Simulation summary

At the DFT (LDA) level, K4H3Br (Pmmm) shows a bulk modulus B of 18 GPa.

According to DFT-PBEsol, Ca2GeAl (Cmcm) has a bulk modulus B of 49 GPa.

According to PET-OMat-S (machine-learned potential), BeZnPb2P2As2 (P1) has a bulk modulus B of 55 GPa.

According to PET-OMAD-S (machine-learned potential), Pb4CdTe5 (#166) has a bulk modulus B of 43 GPa.

According to MACE-MPA-0 (machine-learned potential), SrMgTiPt2 (I-4m2) has a bulk modulus B of 72 GPa.

At the rVV10 level, NiSbTe (#156) shows a bulk modulus B of 48 GPa.

At the hybrid DFT (HSE06) level, Y3Co2Zn (P4/mmm) shows a bulk modulus B of 64 GPa.

At the DFT-PBEsol level, Mg3Co2Cu (Cmmm) shows a bulk modulus B of 97 GPa.

According to DFT (LDA), BaCaO2 (#194) has a bulk modulus B of 108 GPa.

According to DFT-PBEsol, MgZn5Se6 (#25) has a bulk modulus B of 62 GPa.

At the PET-MAD-S 1.6 (machine-learned potential) level, MgCd3Se2Te2 (Amm2) shows a bulk modulus B of 42 GPa.

According to hybrid DFT (HSE06), Ca2RhAgGa (Imm2) has a bulk modulus B of 58 GPa.

According to DFT-PBEsol, TiGe2O6 (#162) has a bulk modulus B of 235 GPa.

At the rVV10 level, Hf2S4Br3Cl (#1) shows a bulk modulus B of 25 GPa.

According to PET-OMAD-S (machine-learned potential), B5N2PAs2 (#160) has a bulk modulus B of 184 GPa.

At the PET-MAD-S 1.6 (machine-learned potential) level, NaRhTe2 (#164) shows a bulk modulus B of 47 GPa.

According to DFT-PBEsol, Sr4La2AlInO2 (#139) has a bulk modulus B of 53 GPa.

According to DFT-PBEsol, Cs2AcLaSe2S2 (#10) has a bulk modulus B of 35 GPa.

At the PET-OMAD-S (machine-learned potential) level, Ta3MoAsP3 (Amm2) shows a bulk modulus B of 195 GPa.

According to DFT-PBEsol, MgScTi (I4mm) has a bulk modulus B of 63 GPa.

According to rVV10, ZrSnPtTe6 (#8) has a bulk modulus B of 34 GPa.

According to DFT-PBEsol, CaPtLi2 (#123) has a bulk modulus B of 41 GPa.

At the DFT-PBEsol level, YScTa (I4mm) shows a bulk modulus B of 69 GPa.

According to BEEF-vdW, CoIn2 (#123) has a bulk modulus B of 81 GPa.